Simulation summary

When the (010) surface of Cd2HgS3 (Cmc21) (10.8 Å film) is calculated with DFT (PBEsol), the VBM depth below vacuum is 5.78 eV. When a (101)-oriented surface of FSe2SrY (P4/nmm, no. 129) (slab thickness = 7.8 Å) is calculated with EV93, the VBM depth below vacuum is 3.80 eV. We ran DFT (PBEsol) on a (001)-oriented surface of Cl6HoNa3 (P2_1/c, no. 14) (slab thickness = 5.0 Å) and found that its VBM depth below vacuum is 6.11 eV. We ran hybrid DFT (HSE06) on a sheet of VSnPt2Se8 (C2/m) (2 layers) and found that its VBM depth below vacuum is 5.67 eV.